HSE06 on r²SCAN geometries run on amorphous InGaZnO4 with a low mass density of 5.24 g cm⁻³, In atom (neighbours O at 2.10, 2.12, 2.13, 2.13 and 2.20 Å; nearest metal Ga at 2.91 Å; 2.89 Å from the defect) at interstitial H (charge +1; as a hydroxyl; nearest metals In at 2.6 Å, In at 2.6 Å, In at 2.9 Å, Ga at 3.1 Å and In at 3.1 Å) (remark: such values missed their lab check, which had only other elements; a learned potential made the glass) finished: quadrupole coupling C_Q of ¹¹⁵In = 265 MHz, field-gradient asymmetry η = 0.85